HSE06 gives an interstitial tungsten atom in rutile germanium dioxide (P4_2/mnm, no. 136) (remark: this charge state isn't settled) a distance from the W atom to its nearest neighbour, O (charge +3) of 1.88 Å and a distance from the W atom to its nearest neighbour, O (charge +2) of 1.95 Å.
HSE06 gives a tungsten substitutional on dysprosium in cubic dysprosium oxide (substitutional site 8a, coordination number 6 with O ligands, mean bond length at the site 2.28 Å) a distance from the W atom to its nearest neighbour, O (charge 0) of 2.17 Å and a displacement of the W atom from the lattice site (charge 0) of 0.00 Å.
HSE06 gives a tungsten substitutional on hafnium in triclinic HZO (P-1, no. 2) (alloy with an ordered atomic arrangement) a distance from the W atom to its nearest neighbour, O (charge +2) of 1.85 Å, a displacement of the W atom from the lattice site (charge +2) of 0.03 Å, a distance from the W atom to its nearest neighbour, O (charge +1) of 1.91 Å, a displacement of the W atom from the lattice site (charge +1) of 0.05 Å, a distance from the W atom to its nearest neighbour, O (charge 0) of 2.02 Å and a displacement of the W atom from the lattice site (charge 0) of 0.04 Å.
r²SCAN gives an interstitial tungsten atom in tetragonal perovskite barium titanate (remark: the perfect host is probably unstable at 0 K; the guest may have taken a host atom's site; this charge state isn't settled) a distance from the W atom to its nearest neighbour, O (charge +6) of 1.81 Å, a distance from the W atom to its nearest neighbour, O (charge +4) of 1.87 Å and a distance from the W atom to its nearest neighbour, O (charge +3) of 1.88 Å.
HSE06 gives interstitial W in monoclinic ZrO2 (P21/c) a distance from the W atom to its nearest neighbour, O (charge 0) of 2.09 Å.
HSE06 predicts that an interstitial tungsten atom in cubic strontium titanate has a distance from the W atom to its nearest neighbour, O (charge +6) of 1.77 Å, a distance from the W atom to its nearest neighbour, O (charge +5) of 1.87 Å, a distance from the W atom to its nearest neighbour, O (charge +4) of 1.91 Å, a distance from the W atom to its nearest neighbour, O (charge +1) of 2.07 Å and a distance from the W atom to its nearest neighbour, O (charge 0) of 2.07 Å.
DD-RSH-CAM predicts that interstitial W in rhombohedral YOF (R-3m) (remark: this charge state isn't settled) has a distance from the W atom to its nearest neighbour, O (charge 0) of 2.25 Å.
r²SCAN gives a tungsten substitutional on lithium in ferroelectric lithium niobate a distance from the W atom to its nearest neighbour, O (charge +5) of 1.84 Å, a displacement of the W atom from the lattice site (charge +5) of 0.08 Å, a distance from the W atom to its nearest neighbour, O (charge +4) of 1.85 Å, a displacement of the W atom from the lattice site (charge +4) of 0.10 Å, a distance from the W atom to its nearest neighbour, O (charge -1) of 2.09 Å and a displacement of the W atom from the lattice site (charge -1) of 0.39 Å.
DD-RSH-CAM gives an interstitial tungsten atom in cubic yttrium oxide a distance from the W atom to its nearest neighbour, O (charge 0) of 2.28 Å.
DD-RSH-CAM predicts that an interstitial tungsten atom in rutile tin dioxide (remark: the guest may have taken a host atom's site; this charge state isn't settled) has a distance from the W atom to its nearest neighbour, O (charge +6) of 1.76 Å and a distance from the W atom to its nearest neighbour, O (charge +5) of 1.77 Å.
DD-RSH-CAM predicts that interstitial W in HfSiO4 (I41/amd) has a distance from the W atom to its nearest neighbour, O (charge +6) of 1.73 Å, a distance from the W atom to its nearest neighbour, O (charge +5) of 1.73 Å, a distance from the W atom to its nearest neighbour, O (charge +3) of 2.01 Å, a distance from the W atom to its nearest neighbour, O (charge +2) of 2.07 Å, a distance from the W atom to its nearest neighbour, O (charge +1) of 2.13 Å and a distance from the W atom to its nearest neighbour, O (charge 0) of 2.15 Å.
DD-RSH-CAM predicts that a tungsten substitutional on gallium in α-gallium oxide (R-3c, no. 167) has a distance from the W atom to its nearest neighbour, O (charge +3) of 1.82 Å, a displacement of the W atom from the lattice site (charge +3) of 0.06 Å, a distance from the W atom to its nearest neighbour, O (charge +2) of 1.82 Å, a displacement of the W atom from the lattice site (charge +2) of 0.07 Å, a distance from the W atom to its nearest neighbour, O (charge +1) of 1.97 Å and a displacement of the W atom from the lattice site (charge +1) of 0.06 Å.